BaVAsO₆(112̄0) surface (P312, #149) (10.0 Å slab) was studied in SCAN, where its ionization potential (IP) equals 7.64 eV.
Within DFT-HSE06, ordered Mg₀.₅Hg₀.₂₅Zn₀.₂₅Se(100) surface (I4̄2m, #121) (14.8 Å slab) is found to have an ionization potential (IP) of 6.11 eV.
RbSrCl₃(001) surface (Pnma, #62) (3.8 Å slab) was studied in r²SCAN+SOC, where its ionization potential (IP) equals 6.48 eV.
A sheet of Hf2SSe3 (P2/m) (2 layers) was studied in MS-PBEl, where its ionization potential (IP) equals 5.72 eV.
Within r²SCAN+rVV10, the (10-10) surface of wurtzite CdTe (P63mc) (15.8 Å film) is found to have an ionization potential (IP) of 5.55 eV. As measured, CdTe (F-43m) has an ionisation energy of 5.72 eV.
Within PBEsol+D3(BJ), B₄PAs₂Sb(010) surface (Cm, #8) (8.5 Å slab) is found to have an ionization potential (IP) of 5.25 eV.
Within DFT-r2SCAN, the (110) surface of half-Heusler TiRhSb (F-43m) (10.7 Å film) is found to have an ionization potential (IP) of 4.31 eV.
An ultrathin sheet of AsSBr (P2₁/m, #11) (thickness of 3 layers) was studied in rVV10, where its ionization potential (IP) equals 6.39 eV.
Within optPBE-vdW, a (100)-oriented film of Sr₂NiO₃Cl (t ≈ 8 Å, outermost Ni atoms replaced with V) is found to have an ionization potential (IP) of 3.69 eV.
Within DFT-r2SCAN, Ge₂Si(001) surface (P2₁, #4) (hydrogen-terminated film, 11.7 Å thick) is found to have an ionization potential (IP) of 5.10 eV.
The (001) surface of SrSnF6 (Fm-3m) (17.5 Å film) was studied in HISS+SOC, where its ionization potential (IP) equals 11.66 eV.
Within DFT-HSE06, Hg₂ZnTe₃(010) surface (Cc, #9) (13.5 Å slab) is found to have an ionization potential (IP) of 5.38 eV.
CsNaPtAs₂(100) surface (Cmcm, #63) (6.8 Å slab) was studied in DFT-r2SCAN, where its ionization potential (IP) equals 1.31 eV.
Within DFT-PBEsol, NiSeS(001) surface (P2₁3, #198) (5.7 Å slab) is found to have an ionization potential (IP) of 5.07 eV.
S_Se⁰ in a sheet of Hf₃S₃Se₂Te (supercell of 36 atoms) was studied in DFT-r2SCAN, where its ionization potential (IP) equals 5.83 eV.
A sheet of YHBrI was studied in DFT (LDA) (remark: doubtful), where its ionization potential (IP) equals 6.31 eV.